## CuAu2Sc3 (P4/mmm, #123), (110) face, 7.0 Å film
r²SCAN results
DOS within ~0.2 eV of E_F: 0.805 states/eV per atom

## Rh5Nb4As5 (C2, #5)
GW (G0W0 from r2SCAN) results
computed widest DOS gap near the Fermi level E_F: 1.070 eV
computed energy gap between occupied and unoccupied states: 1.070 eV

## InGa2Al5As8 (Cm), B substituting for Al (site 1 of 5), 1 in 10
DFT-LDA results
remark: doubtful: it includes the strain energy of another functional's geometry
substitutional energy: 2.21 eV

## Pb4Ni3La4 (R3, #146)
HSE results
DOS within ~0.4 eV of E_F: 0.531 states/eV per atom

## AgSbS2 (Pnma, #62), (010) face, 9.6 Å film
HSE results
electron affinity χ: 3.85 eV

## MnCu2AgSe4 (I-42m, #121), substitutional sulfur impurity at the selenium site, 25% S
GGA-PBEsol results
DOS within ~0.4 eV of E_F: 0.485 states/eV per atom
spin polarization ratio near the Fermi energy: 50.92 %
net magnetic moment of the simulation cell (spin only): 2.033 μB
largest atomic spin magnetic moment: 2.430 μB

## Ni3Pt3Co (R3m, #160)
GGA-PBEsol results
magnetic moment: 0.66 Bohr magnetons per atom

## CrTa2Se4Te2 (P3m1, #156), substitutional chlorine impurity at the selenium site (site 4 of 4), 6.25% Cl
rVV10 results
remark: doubtful
DOS within ~0.4 eV of E_F: 0.543 states/eV per atom
spin polarization ratio near the Fermi energy: -1.01 %
largest atomic spin magnetic moment: 1.903 μB

## W8V (I4/mmm, #139), (100) face, 18.8 Å film
r²SCAN results
avg. NN distance r_NN: 2.661 Å
film thickness (nucleus to nucleus): 17.05 Å
minimum atomic pair distance r_min: 2.519 Å

## Ag6Zn6Sn (C2/m), Mg substituting for Zn (site 1 of 2), 1 in 12
HSE results
DOS within ~0.4 eV of E_F: 0.228 states/eV per atom

## MoHfAs (P-62m, #189)
WC results
DOS within ~0.2 eV of E_F: 0.387 states/eV per atom

## Ta2TiSiC4 (P3m1), W substituting for Ta (site 1 of 2), 1 in 8
GGA-PBEsol results
substitutional energy: 1.07 eV

## Ga2SeTe2 (Cc, #9), (010) face, 14.0 Å film
r²SCAN results
ionization potential: 5.35 eV

## ordered Mg0.375Cd0.375Zn0.25O (Amm2, #38), neutral cadmium vacancy (site 1 of 2), 32-atom cell
SOGGA11-X results
computed widest DOS gap near the Fermi level E_F: 2.269 eV
computed energy gap between occupied and unoccupied states: 0.000 eV

## Sn3InLa3 (P-1, #2), neutral lanthanum vacancy (8-fold site), 28-atom cell
DFT-LDA results
DOS within ~0.4 eV of E_F: 0.640 states/eV per atom

## AlAg (P4/mmm, #123), (110) face, 10.1 Å film
MACE-MPA-0 (machine-learned potential) results
E_surf: 0.80 J m⁻²